Crystal	Case	Theory	Remark	Result
aqueous-phase oxidation of AlCl₂(H₂O)-AsH₂ (a model cluster for AlAs) with H₂O₂ at the Al-As bond	explicit solvation by 3 extra waters, 1 molar etchant, oxidation in more than one elementary step	r²SCAN-D4/SMD//B3LYP-D4	this method missed its lab check; includes the metal's uptake of water; the metal may hold too few waters	ΔG of INT3 vs. separated reactants (bond intact, new ligand other than H2O on the metal, 25 °C) -50.1 kJ/mol; Gibbs energy of the fourth transition state relative to the separated reactants (As-O forms, Al-As breaks and O-O breaks, 25 °C) -19.9 kJ/mol; Gibbs free energy of the product complex relative to the separated reactants at 25 °C -404.2 kJ/mol
the aqueous cleavage of the Si-N bond of Si(NH2)3-NH2 (a cluster model of silicon nitride) by F⁻	3 further explicit waters, etchant at 1 mol/L, associative path	PBE0-D3(BJ)/SMD//B3LYP-D4	this method missed its lab check	ΔG(separated reactants → adduct IM3) at 25 °C 36.7 kJ/mol
wet-etch step in which aqueous H₂O₂ breaks the Mo-O bond of the MoO₃ cluster model MoO₂(OH)-OMoO₂OH while keeping its own O-O bond	plus 3 explicit H2O, etchant conc. 1 M, route beginning with attachment of the incoming group to the metal	ωB97M-V/C-PCM//B3LYP-D4	this method missed its lab check; includes the metal's uptake of water; the metal may hold too few waters; forms with a further bridge, which can be much lower, were left out	ΔG of INT3 vs. separated reactants (bond intact, new ligand other than H2O on the metal, 25 °C) -16.9 kJ/mol; ΔG_TS4 relative to the sum of the isolated reactants (Mo-O scission, T = 25 °C) 28.5 kJ/mol; Gibbs free energy of the product complex relative to the separated reactants at 25 °C -13.8 kJ/mol
cleavage of the Si–N bond in the cluster model Si(OSiH₃)₂(NH₂)–NHSiH₃ of silicon oxynitride by HF with H₃PO₄ in water	3 extra explicit H2O, [preassociated etchant] = 1 M, associative mechanism	PBE0-D3(BJ)/SMD//B3LYP-D4	this method missed its lab check	ΔG(separated reactants → adduct IM3) at 25 °C -67.9 kJ/mol; ΔG_TS4 relative to the sum of the isolated reactants (Si-O scission, T = 25 °C) -13.4 kJ/mol; relative Gibbs energy of intermediate 4 (adduct, 25 °C, separated reactants taken as zero) -26.7 kJ/mol; Gibbs energy of the fifth transition state relative to the separated reactants (Si-O forms, 25 °C) 3.2 kJ/mol; ΔG for forming the fifth intermediate, an adduct, from the separate reactants at 25 °C -41.2 kJ/mol; INT6 adduct free energy at 25 °C referenced to infinitely separated reactants -51.2 kJ/mol